DFT-r2SCAN run on Ca-La-Ga compound CaLa3Ga2 (space group Pmc21, No. 26) finished: mean atomic volume = 29 Å3/atom
r2SCAN+rVV10 run on lithium thallium protactinium selenide LiTl2PaSe4 (space group P2/m, No. 10) finished: mean atomic volume = 27 Å3/atom
DFT-r2SCAN run on cobalt ruthenium antimonide CoRuSb4 (space group P2/m, No. 10) finished: mean atomic volume = 21 Å3/atom
DFT-r2SCAN run on Sr-Zn-Sn compound Sr3Zn2Sn7 (space group Cmmm, No. 65) finished: mean atomic volume = 28 Å3/atom
r2SCAN+rVV10 run on ZrGeTe3Se (space group Cmc21, No. 36) finished: mean atomic volume = 29 Å3/atom
r2SCAN+rVV10 run on potassium zirconium phosphide K7ZrP4 (space group Pmn21, No. 31) finished: mean atomic volume = 31 Å3/atom
r2SCAN+U run on Fe10O11F9 (space group P1) finished: mean atomic volume = 11 Å3/atom
r2SCAN+rVV10 run on AcSCl (space group P21/c, No. 14) finished: mean atomic volume = 31 Å3/atom